Al3BC3 (P6_3/mmc, #194); r²SCAN; shear modulus μ 62 GPa; E 166 GPa; vs expt.: Al3BC3 (phase not stated): shear modulus 64 GPa (ceramic), Young's modulus 163 GPa (ceramic)
TlNb12As4Te12 (Cm, #8); r²SCAN+rVV10; shear modulus μ 52 GPa; E 128 GPa
YAu2Si2 (I4/mmm, #139); GGA-PBEsol; shear modulus μ 50 GPa; E 132 GPa
ScAg3 (Pmmn, #59); r²SCAN; shear modulus μ 36 GPa; E 97 GPa
La2ZnO2 (I4/mmm, #139); r²SCAN; shear modulus μ 22 GPa; E 58 GPa
HfMn3Pd12 (P4/mmm, #123); r²SCAN; shear modulus μ 63 GPa; E 168 GPa
Na2Sr3P4 (P2_1/c, #14); r²SCAN+rVV10; shear modulus μ 28 GPa; E 69 GPa
GeF2 (P2_12_12_1, #19); r²SCAN+rVV10; shear modulus μ 12 GPa; E 29 GPa
CePa2O7 (Immm); r²SCAN+rVV10; shear modulus μ 85 GPa; E 228 GPa
Li3MgGe (Cmcm); r²SCAN+rVV10; shear modulus μ 27 GPa; E 65 GPa
Ba4Sr8Ca (R-3m, #166); DFT-LDA; shear modulus μ 7 GPa; E 17 GPa
Lu2MgTe4 (Fd-3m, #227); r²SCAN; shear modulus μ 17 GPa; E 45 GPa
NaLa(SO4)2 (P-1, #2); r²SCAN+rVV10; shear modulus μ 34 GPa; E 88 GPa
Ca3Si9B36C (R3m, #160); r²SCAN; shear modulus μ 156 GPa; E 357 GPa
CsFeF3 (C2/c, #15); r²SCAN+U; shear modulus μ 22 GPa; E 59 GPa
Zr3SnN (Cmcm, #63); r²SCAN; shear modulus μ 70 GPa; E 181 GPa
Cu6SnWSe8 (F-43m, #216); r²SCAN; shear modulus μ 22 GPa; E 58 GPa
Li2HgSnTe4 (I-42m, #121); r²SCAN+rVV10; shear modulus μ 11 GPa; E 29 GPa
Gd2CI (P63/mmc); r²SCAN; shear modulus μ 45 GPa; E 110 GPa
AgCrSe2 (R3m, #160); r²SCAN; shear modulus μ 26 GPa; E 69 GPa
rocksalt SrO; r²SCAN+rVV10; shear modulus μ 61 GPa; E 152 GPa; vs expt.: shear modulus 58.1 GPa (298 K), Young's modulus 142.3 GPa (300 K, Hill average of single-crystal elastic constants)
Na6Ge2S7 (C2/c); r²SCAN; shear modulus μ 13 GPa; E 34 GPa
ScPd6In8 (R-3, #148); r²SCAN; shear modulus μ 43 GPa; E 113 GPa
Li2MnV(PO4)2F2 (P-1, #2); r²SCAN+U; shear modulus μ 54 GPa; E 134 GPa